Calculated properties

At the LAK level, a neutral Ba vacancy (site 2 of 2) in Ba3ZrRu2O9 in P63/mmc (30-atom cell) shows a density of states within about 0.4 eV of the Fermi level of 0.485 states/eV per atom. According to r2SCAN, Cl6CsInV in P312, no. 149 (remark: not the ground state) has a largest spin moment on one atom of 2.574 μB.